crystal  case  theory  remark  absolute electrostatic potential step across an isolated α-In$_2$Se$_3$-type In$_2$S$_3$ layer on this lattice [V]  single-layer 2D elastic constant C$_{11}$ [N/m]  single-layer 2D elastic constant C$_{12}$ [N/m]
a bilayer of α-In2Se3-type In2S3 (fourfold side down) on α-In2Se3-type In2S3 (fourfold side up) sliding from AcBbA BcCaB to AcBbA CaAbC stacking  at -2% biaxial strain, sites lettered from the bottom, anions in capitals  r2SCAN+rVV10  not checked against measurements  1.672  96.1  42.0